Computed values

We ran PBEsol (partly with r²SCAN force constants) + T-matrix and Boltzmann transport on Sb on Al's site in zinc-blende AlP (F-43m) (neutral) (remark: the same calculation in r2SCAN missed its lab check; from a small supercell, whose images affect the defect strongly; the force constants are rough) and found that its lattice thermal conductivity at 300 K (1e17 defects/cm³) is 81.8 W/(m K), its lattice thermal conductivity at 300 K (1e18 defects/cm³) is 76.6 W/(m K), its lattice thermal conductivity at 300 K (1e19 defects/cm³) is 57.4 W/(m K), its lattice thermal conductivity at 300 K (1e20 defects/cm³) is 26.5 W/(m K) and its lattice thermal conductivity at 300 K (1e21 defects/cm³) is 7.33 W/(m K).
We ran HSE06 (relaxed in HSE06) on low-density a-InGaZnO₄ containing one V_O, ρ = 5.53 g cm⁻³ (mean over sites) (remark: a learned potential made the glass; not checked against measurements; the RPA puts such levels lower in energy; some of its traps are shallow in r2SCAN, and may ionise in a larger cell) and found that its transition level below conduction band (+2/0) is 0.13 eV, its transition level below conduction band (+2/0, after any downhill hop at each charge) is 0.01 eV and its transition level below conduction band (+2/0, with both charges kept at one site) is 0.21 eV.
We ran ωB97M-V/SMD//B3LYP-D4 on the aqueous-phase Si-H cleavage reaction between HF and the Si(GeH₃)(SiH₃)₂-H cluster representing SiGe (3 further explicit waters, etchant at 1 mol/L, associative path) (remark: this method missed its lab check) and found that its Gibbs energy barrier at 25 °C (largest rise from the reactants or any minimum reached first) is 90.0 kJ/mol, its log10 of the Eyring rate per bond in s⁻¹ (25 °C, 1 mol/L of etchant) is -3.0 and its log10 of the second-order Eyring rate constant per bond in L mol⁻¹ s⁻¹ (25 °C, dilute limit) is -3.0.
When the etch step *TaOF2 + *F → TaOF3(g) (the Ta is an adatom, and takes F from the terrace) on Ta(110) with 3.3 F per nm² on its terrace (1.23 nm² cell) is calculated with rev-vdW-DF2//r²SCAN+rVV10 (remark: not checked against measurements; its electronic state is in doubt), the reaction energy (to the separated products) is 3.25 eV, the reaction energy (to the adsorbed products, before desorption) is 0.52 eV, the desorption energy of the gaseous product is 2.73 eV and the reaction energy (to the adsorbed product in its lowest form found) is 0.12 eV.
When the aqueous equilibrium [Cu(H2O)4]⁺ + CH4N2S ⇌ [Cu(CH4N2S)(H2O)3]⁺ + H2O (ligand, in any protonation state: thiourea) is calculated with ωB97M-V/SMD//B3LYP-D4 with 12 explicit outer waters (remark: this method missed its lab check; the method's mean absolute error on like measurements is 1.8 log units; a structure keeps a stray imaginary mode), the log10 of the binding constant at 25 °C is 7.3 and the standard Gibbs energy of reaction at 25 °C is -41.4 kJ/mol.
When an N atom (bonded to 2 H and C, and to Ir of the surface) of intact adsorbed aniline on bare Ir(111) (coverage 0.98 per nm²) is calculated with r²SCAN+rVV10, the bond length N-H is 1.02 Å, the bond length N-C is 1.45 Å, the bond length N-Ir (to the surface) is 2.20 Å and the height above the adsorbate-free surface's top heavy atom is 2.2 Å.
When gaseous PEt3 (name: triethylphosphine) is calculated with r²SCAN-D4//ωB97X-D3(BJ) (remark: not checked against measurements), the adiabatic ionization energy is 7.25 eV.
When a surface O atom (bonded to 2 Al; accepting an H bond from N; 2.4 Å below the adsorbate-free surface's top heavy atom) beside reacted Mo(NMe2)4 (turned into C8H25MoN4 (with H from the slab, on O)) on amorphous Al2O3 with 7.2 OH per nm² (coverage 0.90 per nm²) is calculated with r²SCAN+rVV10 (remark: one small patch, and a learned potential made the glass; the surface is metastable, as it has a lower form; other products may be lower), the shortest bond length O-Al is 1.74 Å, the longest bond length O-Al is 1.79 Å and the hydrogen-bond length from H to its acceptor (accepted from N) is 1.77 Å.
We ran r²SCAN+rVV10//PBE0-D3(BJ) on the gas-phase reaction TaBr4 → TaBr3 + Br (remark: not checked against measurements; a ground state's spin is unsure) and found that its reaction enthalpy at 298 K is 379.8 kJ/mol.
When Co(CH2CHCH2)(CO)3 adsorbed on Al/Co-terminated CoAl(110) is calculated with r²SCAN+rVV10//rev-vdW-DF2 (remark: the same calculation in rev-vdW-DF2 missed its lab check; the slab's lower magnetic state isn't used), the adsorption energy (negative if bound) is -0.81 eV and the formation energy (against Co(s), CH4(g), H2O(g) and H2(g)) is 9.61 eV.
We ran transition-state theory on HSE06-D3(BJ)//r²SCAN+rVV10 on the reaction SiH2CH3* + H* → SiH2* + CH4(g) (elimination from an adsorbed fragment; the group's CH3 leaves with the other site's H) at two bonded surface atoms (Si-SiH2CH3 and Si-H) on H-terminated Si(110) (except at the reaction site) (1.25 nm² cell) (remark: not checked against measurements) and found that its log10 of the rate constant of crossing the barrier in s⁻¹ (400 °C) is -7.0, its log10 of the rate constant of crossing the barrier in s⁻¹ (600 °C) is -2.3, its log10 of the rate constant of crossing the barrier in s⁻¹ (800 °C) is 0.7 and its log10 of the rate constant of crossing the barrier in s⁻¹ (1000 °C) is 2.8.
We ran r²SCAN-D4//ωB97X-D3(BJ) on the gas-phase ion-pair formation e⁻ + InMe2(iBu) → InMe2⁻ + iBu⁺ (rearranged) + e⁻ (remark: not checked against measurements) and found that its thermochemical threshold energy at 0 K is 7.58 eV.
We ran optB88-vdW//rev-vdW-DF2 on AlH2(iPr-amd) adsorbed on Al-terminated θ-CuAl2(001) (iPr-amd: N,N'-diisopropylacetamidinate) (remark: the same calculation in rev-vdW-DF2 missed its lab check on binding energies) and found that its harmonic free energy of adsorption at 10 Pa (200 °C) is -0.20 eV, its harmonic free energy of adsorption at 10 Pa (300 °C) is 0.16 eV and its harmonic free energy of adsorption at 10 Pa (400 °C) is 0.52 eV.
When a free-standing (011) film of 6 cation layers cut from polar orthorhombic (Pca21) HfO2 (polar axis c, with 3 H2O taken up on each face and 1 × (H⁺ taken off on the positive face and H⁺ added on the negative face) per 37 Å² cell) is calculated with one-shot HSE06 on r²SCAN+rVV10 orbitals and geometries (remark: not checked against measurements; some molecules are loosely bound and turn easily; sensitive to the arrangement of H), the change in ionisation energy from the bare film (from the bulk band edge, mean of both faces) is -0.08 eV.
We ran r²SCAN-D4/SMD//B3LYP-D4 on the aqueous cleavage of the Si-N bond of Si(OH)-NH at a corner of the cage Si4(NH)6, whose other corners bear H (a cluster model of silicon nitride) by water (helped by H3PO4) (3 further explicit waters, etchant at 1 mol/L, associative path) (remark: this method missed its lab check; the vibrations don't confirm a saddle) and found that its Gibbs energy of the fifth transition state relative to the separated reactants (Si-O breaks, 25 °C) is -7.4 kJ/mol.
We ran rev-vdW-DF2//r²SCAN+rVV10 on the etch step (*O)2SiF(OH) + HF(g) + H2O(g) → (*O)SiF2(OH) + *OH + H2O(g) (HF breaking the Si-O back bond, with H2O as the proton's relay) on α-quartz SiO₂(0001) with a geminal silanol density of 9.7 × 10^14 OH/cm² (1.44 nm² cell) (remark: r2SCAN+rVV10 missed its lab check on barriers; a higher saddle may lie on the way; the saddle covers only a later part of the step; the saddle covers only part of the step) and found that its reverse barrier (from the adsorbed products) is 0.62 eV.